Simulation summary

We ran MACE-MPA-0 (machine-learned potential) on tetragonal barium peroxide (space group #139) (biaxial ε<sub>∥</sub> = -1.6%, (100) plane) and found that its ΔE vs. the undeformed cell is 4.375 meV per atom and its half-trace of the in-plane stress tensor (compression negative) is -2.578 GPa.

We ran r2SCAN meta-GGA on Pb2Sn4SSe5 (space group Cm) (-1% uniaxial strain along [001]) and found that its ΔE vs. the undeformed cell is 0.314 meV per atom and its uniaxial stress σ (positive in tension) is -0.291 GPa.

We ran DFT (PBEsol) on MgCd<sub>2</sub>Zn<sub>3</sub>O<sub>6</sub> (space group #8) (+3.6% biaxial (100) strain at constant perpendicular cell length) (remark: doubtful: two programs disagree under PBEsol) and found that its ΔE vs. the undeformed cell is 25.48 meV per atom.

When SnSi4 (space group R-3m) (+1.2% biaxial strain in the (10-10) plane) is calculated with DFT (PBE), the ΔE vs. the undeformed cell is 3.306 meV per atom and the half-trace of the in-plane stress tensor (compression negative) is 1.844 GPa.

When Ce2ZrO6 (space group Immm) (+0.5% biaxial strain in the (100) plane) is calculated with DFT (PBE), the ΔE vs. the undeformed cell is 0.508 meV per atom and the half-trace of the in-plane stress tensor (compression negative) is 1.487 GPa.

We ran PBE+D4 on a 2D sheet of AlPN<sub>2</sub> (-0.8% equibiaxial in-plane strain) and found that its ΔE vs. the undeformed cell is 2.529 meV per atom and its mean in-plane 2D stress (positive = tensile) is -2.593 N/m.

When Ta2Nb2CuAgAl10 (space group I4/mmm) (+3% biaxial strain in the (001) plane, other dimensions held) is calculated with PET-MAD-S 1.6 (machine-learned potential), the ΔE vs. the undeformed cell is 28.18 meV per atom and the half-trace of the in-plane stress tensor (compression negative) is 9.014 GPa.

When HfZrGe2O8 (space group I-4) (+2.25% biaxial strain in the (100) plane) is calculated with SevenNet-l3i5 (machine-learned potential), the ΔE vs. the undeformed cell is 10.81 meV per atom and the half-trace of the in-plane stress tensor (compression negative) is 7.002 GPa.

We ran SevenNet-l3i5+D3(BJ) (machine-learned potential) on Sn<sub>3</sub>S<sub>5</sub>Se (space group #156) (-1.5% strain applied along the [0001] axis) and found that its ΔE vs. the undeformed cell is 0.479 meV per atom and its uniaxial stress σ (positive in tension) is -0.464 GPa.

When Ga<sub>3</sub>Al<sub>3</sub>As<sub>5</sub>Sb (space group #156) (biaxial ε<sub>∥</sub> = +2%, (0001) plane) is calculated with PET-OMat-S (machine-learned potential), the ΔE vs. the undeformed cell is 8.329 meV per atom and the half-trace of the in-plane stress tensor (compression negative) is 2.561 GPa.

When FeB-type titanium monosilicide (biaxial ε<sub>∥</sub> = +2%, (001) plane) is calculated with PET-OMat-S (machine-learned potential), the ΔE vs. the undeformed cell is 11.01 meV per atom and the half-trace of the in-plane stress tensor (compression negative) is 5.700 GPa.

We ran r2SCAN meta-GGA on WGeO<sub>4</sub> (space group #52) (biaxial ε<sub>∥</sub> = -1%, (010) plane) and found that its ΔE vs. the undeformed cell is 1.953 meV per atom and its half-trace of the in-plane stress tensor (compression negative) is -2.060 GPa.

When 15R-zinc sulphide (ε = -3.6% along [11-20], all other strain components zero) is calculated with PET-OMat-S (machine-learned potential), the ΔE vs. the undeformed cell is 9.999 meV per atom and the uniaxial stress σ (positive in tension) is -4.523 GPa.

We ran DFT (PBEsol) on a sheet of BiSbS3 (+1.6% biaxial strain in its plane) and found that its ΔE vs. the undeformed cell is 2.240 meV per atom and its mean in-plane 2D stress (positive = tensile) is 0.966 N/m.

When Zr3Nb2O10 (space group C2/m) (-2.4% uniaxial strain along [100]) is calculated with DFT (PBEsol), the ΔE vs. the undeformed cell is 3.217 meV per atom and the uniaxial stress σ (positive in tension) is -4.174 GPa.

We ran Stillinger-Weber (force field) on Zn4SSe2Te (space group I-4) (+2.25% uniaxial strain along [100], other dimensions held) and found that its ΔE vs. the undeformed cell is 4.059 meV per atom and its uniaxial stress σ (positive in tension) is 2.437 GPa.

We ran GFN1-xTB (tight binding) on RuW7 (space group Im-3m) (+0.8% uniaxial strain along [111]) and found that its ΔE vs. the undeformed cell is 1.262 meV per atom and its uniaxial stress σ (positive in tension) is 2.888 GPa.

When a 2D sheet of vanadium(V) oxide (uniaxial strain of +1.5% parallel to the shortest primitive vector) is calculated with r2SCAN meta-GGA, the ΔE vs. the undeformed cell is 1.280 meV per atom and the uniaxial stress as force per unit width (positive for tension) is 0.958 N/m.

We ran DFT (PBE) on PbBiO2Cl (space group Cmcm) (-3% biaxial strain in the (100) plane, other dimensions held) and found that its ΔE vs. the undeformed cell is 14.17 meV per atom and its half-trace of the in-plane stress tensor (compression negative) is -3.942 GPa.

When wurtzite gallium(III) arsenide (space group #186) (biaxial ε<sub>∥</sub> = +2.4%, (0001) plane) is calculated with GFN1-xTB (tight binding), the ΔE vs. the undeformed cell is 10.11 meV per atom and the half-trace of the in-plane stress tensor (compression negative) is 2.689 GPa.

We ran DFT (PBEsol) on BaTeSe (space group #69) (biaxial ε<sub>∥</sub> = -1%, (010) plane) and found that its ΔE vs. the undeformed cell is 2.293 meV per atom and its half-trace of the in-plane stress tensor (compression negative) is -0.943 GPa.

When LaYAl2O6 (space group Imm2) (+1% biaxial strain in the (001) plane) is calculated with MACE-MPA-0 (machine-learned potential), the ΔE vs. the undeformed cell is 2.501 meV per atom and the half-trace of the in-plane stress tensor (compression negative) is 3.620 GPa.

When YInGa<sub>2</sub>O<sub>6</sub> (space group #146) (biaxial ε<sub>∥</sub> = +2%, (10-10) plane) is calculated with DFT (PBE), the ΔE vs. the undeformed cell is 6.483 meV per atom and the half-trace of the in-plane stress tensor (compression negative) is 4.423 GPa.

When Sn<sub>2</sub>Si<sub>4</sub>CGe<sub>5</sub> (space group #1) (under +3% shear between [001] and [010]) is calculated with PET-OMAD-S (machine-learned potential), the ΔE vs. the undeformed cell is 2.595 meV per atom and the shear stress is 1.284 GPa.

When a 2D sheet of TeMoO<sub>6</sub> (+3% equibiaxial in-plane strain) is calculated with DFT (PBEsol), the ΔE vs. the undeformed cell is 13.50 meV per atom, the mean in-plane 2D stress (positive = tensile) is 3.981 N/m and the DOS within ~0.2 eV of E<sub>F</sub> is 0.158 states/eV per atom.

We ran MACE-MPA-0 (machine-learned potential) on RbKAs<sub>2</sub>F<sub>12</sub> (space group #2) (biaxial ε<sub>∥</sub> = +0.8%, (001) plane) and found that its ΔE vs. the undeformed cell is 0.198 meV per atom and its half-trace of the in-plane stress tensor (compression negative) is 0.266 GPa.

We ran DFT (PBE) on ZnTiBi<sub>2</sub> (space group #156) (biaxial ε<sub>∥</sub> = +1.2%, (0001) plane) and found that its ΔE vs. the undeformed cell is 1.417 meV per atom and its half-trace of the in-plane stress tensor (compression negative) is 0.653 GPa.

When InAl4As4Sb (space group Imm2) (+2.4% uniaxial strain along [100], other dimensions held) is calculated with MACE-MPA-0 (machine-learned potential), the ΔE vs. the undeformed cell is 4.872 meV per atom and the uniaxial stress σ (positive in tension) is 2.471 GPa.

When Mn<sub>3</sub>Co<sub>2</sub>Ni (space group #123) (biaxial ε<sub>∥</sub> = -0.8%, (001) plane) is calculated with PET-OMat-S (machine-learned potential), the ΔE vs. the undeformed cell is 1.045 meV per atom and the half-trace of the in-plane stress tensor (compression negative) is -1.751 GPa.

When InGa<sub>2</sub>Al<sub>2</sub>P<sub>5</sub> (space group #160) (biaxial ε<sub>∥</sub> = -1.5%, (11-20) plane) is calculated with PET-MAD-S 1.6 (machine-learned potential), the ΔE vs. the undeformed cell is 4.829 meV per atom and the half-trace of the in-plane stress tensor (compression negative) is -2.482 GPa.

We ran GFN1-xTB (tight binding) on ordered Zr<sub>0.2</sub>Ti<sub>0.8</sub>N (space group #166) (+1.6% biaxial (0001) strain at constant perpendicular cell length) and found that its ΔE vs. the undeformed cell is 9.086 meV per atom and its half-trace of the in-plane stress tensor (compression negative) is 8.242 GPa.

We ran EAM (force field) on Ta7W (space group Im-3m) (+4.5% biaxial strain in the (001) plane) and found that its ΔE vs. the undeformed cell is 52.98 meV per atom and its half-trace of the in-plane stress tensor (compression negative) is 10.55 GPa.